DFT results

Q: What does optB88-vdW//rev-vdW-DF2 give for the bond-breaking step HCOOH* → HCOO* + hydrogen adatom on ruthenium (10-15) with a preadsorbed C$_{2}$H$_{5}$ density of 5.9 nm⁻² (supercell area of 1.35 nm²) (remark: the same calculation in rev-vdW-DF2 missed its lab check on clean surfaces' barriers; the layer rearranges into a higher form than its reference, and a lower one may exist; the layer has a lower arrangement that the search missed; the search may have missed a lower arrangement of the layer)?
A: The activation barrier from the adsorbed reactant is 0.24 eV.

Task: estimate the RPBE//rev-vdW-DF2 result for the dissociation of adsorbed BH$_{3}$ into adsorbed BH$_{2}$ and H on Cl-precovered Mo(321) (7.2 Cl atoms per nm²) (supercell area of 1.11 nm²) (remark: the layer rearranges into a higher form than its reference, and a lower one may exist; the top lies below the separated reactants or products).
Answer: activation barrier from the adsorbed reactant -0.08 eV, reverse activation barrier from the separately adsorbed products 0.30 eV and energy of the transition state less that on the clean surface, both relative to the gas 0.67 eV